First-principles data

Zr$_4$Fe$_2$Pt$_2$Sb$_3$As in C2 by MS0 (remark: doubtful: it includes the strain energy of another functional's geometry) -> formation energy referenced to the I$\bar{4}$2d phases of Zr$_2$FePtSb$_2$ and Zr$_2$FePtAs$_2$ 15.11 meV per atom